First-principles data

| Formula | Symmetry | Theory | Result |
|---|---|---|---|
| Hf2ZrNiCu2Ga3 | Amm2 | r2SCAN | mean interband ε″ (800–2500 nm) 33 |
| Au6In | P4/mmm | r2SCAN | bare intraband plasma frequency ħω_p 6.41 eV; lowest principal unscreened plasma frequency 6.28 eV; −ε_1/ε_2 at 633 nm 2.5; fraction of incident sunlight absorbed by an opaque specimen 23 %; visible light transmission (VLT) through a 10 nm film 43 %; hyperbolic spectral bandwidth Δ(ħω) 0.00 eV |
| CsRbAuF6 | Cm | r2SCAN shifted to the HSE06 gap | theoretical absorption onset energy minus bandgap 0.04 eV; lowest photon energy with direct absorption coefficient α_dir ≥ 10 μm⁻¹ 4.67 eV; α_dir(589 nm) 0.00 per μm; limiting efficiency of a 0.5-micrometre-thick solar cell based on the direct absorption spectrum 4.4 % |
| C20H32MnN6O12 | P-1 | r2SCAN+rVV10 | mean atomic volume 8.9 Å^3/atom |